CeYCu4Si2Ge2 [P4mm], 1 + 1 superlattice / SevenNet-l3i5 (machine-learned potential) / VRH shear modulus G 46.59 GPa / VRH-averaged elastic modulus E 122.0 GPa / Poisson's ratio (Voigt–Reuss–Hill average) 0.310 / vL (polycrystal) 4.978 km/s / polycrystalline transverse sound velocity 2.614 km/s / θD from the mean sound velocity 340.7 K